Simulation summary

IrCo$_{4}$Ni$_{2}$ (R3m, No. 160) (-3% biaxial strain in (0001), no Poisson relaxation) was studied in GGA-PBEsol, where its mean density of states in a window of roughly ±0.2 eV centred on E$_{F}$ equals 1.173 states/eV per atom, its spin polarisation near the Fermi level equals -38.15 %, its maximum site-projected spin moment equals 1.617 μB, its energy difference ΔE with respect to the unstrained lattice equals 44.70 meV atom⁻¹ and its average in-plane stress (tensile positive) equals -22.98 GPa.
Within GGA-PBEsol, Rh$_{5}$GaP (P4/mmm, No. 123) is found to have a mean density of states in a window of roughly ±0.2 eV centred on E$_{F}$ of 0.756 states/eV per atom, a Hill-averaged shear modulus G$_{H}$ of 92.61 GPa, an isotropic Young's modulus in the Voigt–Reuss–Hill (VRH) scheme of 246.8 GPa, an elastic tensor component C$_{11}$ of 340.6 GPa, an elastic tensor component C$_{12}$ of 194.9 GPa and an elastic tensor component C$_{13}$ of 198.4 GPa.
Within WC, Pd$_{2}$Ge$_{3}$ (P6$_{3}$/mmc, No. 194) is found to have a mean density of states in a window of roughly ±0.2 eV centred on E$_{F}$ of 0.348 states/eV per atom.
Within OFR2, TiPd$_{2}$ (I4/mmm, No. 139) (at 10 GPa) is found to have a mean density of states in a window of roughly ±0.2 eV centred on E$_{F}$ of 0.641 states/eV per atom and an average electron speed at the Fermi level of 3.457 10⁵ m/s.
Within AM05, BiSbSTe2 (Imm2) is found to have a mean density of states in a window of roughly ±0.2 eV centred on E$_{F}$ of 0.646 states/eV per atom.
Ti$_{2}$In$_{3}$ (Fdd2, No. 43) was studied in mBEEF, where its mean density of states in a window of roughly ±0.2 eV centred on E$_{F}$ equals 0.603 states/eV per atom.
Within WC, NbCo$_{3}$Si$_{2}$ (P4/mmm, No. 123) (at the lattice parameters of NbCo$_{3}$Al$_{2}$) is found to have a mean density of states in a window of roughly ±0.2 eV centred on E$_{F}$ of 0.610 states/eV per atom, a spin polarisation near the Fermi level of 14.81 % and a maximum site-projected spin moment of 0.452 μB.
Within WC, Ti4CN3 (Cmmm) is found to have a mean density of states in a window of roughly ±0.2 eV centred on E$_{F}$ of 0.373 states/eV per atom.
Ru$_{3}$Co$_{3}$Ni (I4mm, No. 107) ((001)-plane biaxial strain: -4.5%) was studied in GGA-PBEsol (remark: doubtful), where its mean density of states in a window of roughly ±0.2 eV centred on E$_{F}$ equals 1.328 states/eV per atom.
Nb$_{5}$Mo$_{3}$ (P4/mmm, No. 123) (uniaxial strain ∥ [001]: -1.6%) was studied in r²SCAN, where its mean density of states in a window of roughly ±0.2 eV centred on E$_{F}$ equals 0.806 states/eV per atom, its energy difference ΔE with respect to the unstrained lattice equals 4.232 meV atom⁻¹ and its stress along the uniaxial loading direction (positive for tension) equals -4.678 GPa.
Fe$_{5}$Ge (P$\bar{3}$m1, No. 164) was studied in BEEF-vdW, where its mean density of states in a window of roughly ±0.2 eV centred on E$_{F}$ equals 0.853 states/eV per atom, its spin polarisation near the Fermi level equals -32.32 % and its maximum site-projected spin moment equals 2.489 μB.
Within r²SCAN, Ni$_{4}$Ru$_{5}$Cu (P4/mmm, No. 123) is found to have a mean density of states in a window of roughly ±0.2 eV centred on E$_{F}$ of 1.187 states/eV per atom.
Sc$_{3}$AsSeS (Imm2, No. 44) ((001)-plane biaxial strain: -1.5%) was studied in HSE, where its mean density of states in a window of roughly ±0.2 eV centred on E$_{F}$ equals 0.345 states/eV per atom.
Within r²SCAN, MoCo$_{5}$Si$_{4}$ (P4/mmm, No. 123) is found to have a mean density of states in a window of roughly ±0.2 eV centred on E$_{F}$ of 0.297 states/eV per atom, a spin polarisation near the Fermi level of 47.05 % and a maximum site-projected spin moment of 0.904 μB.
Within GGA-PBEsol, HfCuSn (P63/mmc) (remark: doubtful: the k-mesh, or the interpolation on it, may be too coarse) is found to have a mean density of states in a window of roughly ±0.2 eV centred on E$_{F}$ of 0.347 states/eV per atom.
Sn$_{3}$S$_{3}$Se$_{2}$Te (P3m1, No. 156) (+1.6% biaxial strain in (0001), no Poisson relaxation) was studied in HSE06+D3(BJ) (remark: doubtful: the average over energy may be far from the value at the Fermi level itself, and can even change the other way), where its mean density of states in a window of roughly ±0.2 eV centred on E$_{F}$ equals 0.078 states/eV per atom.
LaSc$_{2}$Si$_{4}$ (Immm, No. 71) ((001)-plane biaxial strain: -1.5%) was studied in HSE, where its mean density of states in a window of roughly ±0.2 eV centred on E$_{F}$ equals 0.310 states/eV per atom.
WAl$_{8}$ (I4/mmm, No. 139) ((001)-plane biaxial strain: -1%) was studied in MN12-L, where its mean density of states in a window of roughly ±0.2 eV centred on E$_{F}$ equals 0.479 states/eV per atom.
Within TM, Li$_{3}$Zn (Fm$\bar{3}$m, No. 225) is found to have a mean density of states in a window of roughly ±0.2 eV centred on E$_{F}$ of 0.449 states/eV per atom and an average electron speed at the Fermi level of 7.511 10⁵ m/s.
Within HISS, Fe$_{2}$PdAl$_{2}$B$_{2}$ (Cmmm, No. 65) ((001)-plane biaxial strain: -1.6%) is found to have a mean density of states in a window of roughly ±0.2 eV centred on E$_{F}$ of 0.151 states/eV per atom, a spin polarisation near the Fermi level of -0.23 % and a maximum site-projected spin moment of 2.107 μB.
Within SCAN, MoWSb3 (Cm) (at 1 GPa) is found to have a mean density of states in a window of roughly ±0.2 eV centred on E$_{F}$ of 0.392 states/eV per atom.
Within LDA (VWN), InGa$_{2}$ (I4/mmm, No. 139) (remark: doubtful) is found to have a mean density of states in a window of roughly ±0.2 eV centred on E$_{F}$ of 0.365 states/eV per atom and an average electron speed at the Fermi level of 12.55 10⁵ m/s.
Within rSCAN, Hf$_{6}$CoGa$_{2}$ (P$\bar{6}$2m, No. 189) (at 12 GPa) is found to have a mean density of states in a window of roughly ±0.2 eV centred on E$_{F}$ of 0.963 states/eV per atom.
Within BLYP, Mg$_{4}$Au$_{3}$Pb (R$\bar{3}$m, No. 166) is found to have a mean density of states in a window of roughly ±0.2 eV centred on E$_{F}$ of 0.340 states/eV per atom.
palladium(II) selenide (PdSe) (R$\bar{3}$m, No. 166) was studied in r²SCAN, where its mean density of states in a window of roughly ±0.2 eV centred on E$_{F}$ equals 0.533 states/eV per atom and its average electron speed at the Fermi level equals 6.672 10⁵ m/s.
Within rev-vdW-DF2, ZrPd3 (Pm-3m) (on the lattice of YPd3) is found to have a mean density of states in a window of roughly ±0.2 eV centred on E$_{F}$ of 0.552 states/eV per atom, an average electron speed at the Fermi level of 2.142 10⁵ m/s, a ν (Hill average) of 0.283, a polycrystalline longitudinal elastic wave velocity v$_{l}$ of 4.641 km s⁻¹, a S-wave velocity of the polycrystalline material of 2.554 km s⁻¹ and a θ$_{D}$ from the mean sound velocity of 327.9 K.
Within r2SCAN+rVV10, SnIn$_{2}$Se$_{4}$ (R$\bar{3}$m, No. 166) is found to have a mean density of states in a window of roughly ±0.2 eV centred on E$_{F}$ of 0.075 states/eV per atom.
Within TASK, Ta$_{2}$W$_{3}$Mo$_{2}$ (R$\bar{3}$m, No. 166) ((0001)-plane biaxial strain: +2%) is found to have a mean density of states in a window of roughly ±0.2 eV centred on E$_{F}$ of 0.371 states/eV per atom.
TaMo$_{2}$Te$_{6}$ (C2/m, No. 12) was studied in rVV10, where its mean density of states in a window of roughly ±0.2 eV centred on E$_{F}$ equals 0.382 states/eV per atom.
Within LAK, AgInSeTe (R3m) (+2.4% biaxial strain in the (0001) plane, other dimensions held) is found to have a mean density of states in a window of roughly ±0.2 eV centred on E$_{F}$ of 0.248 states/eV per atom.
Within r²SCAN, Sr$_{2}$AuZn (P2$_{1}$/m, No. 11) ((001)-plane biaxial strain: +0.75%) is found to have a mean density of states in a window of roughly ±0.2 eV centred on E$_{F}$ of 0.694 states/eV per atom, an energy difference ΔE with respect to the unstrained lattice of 0.384 meV atom⁻¹ and an average in-plane stress (tensile positive) of 0.287 GPa.
In$_{5}$SbAs$_{4}$ (I4/mmm, No. 139) was studied in HSE, where its mean density of states in a window of roughly ±0.2 eV centred on E$_{F}$ equals 0.452 states/eV per atom.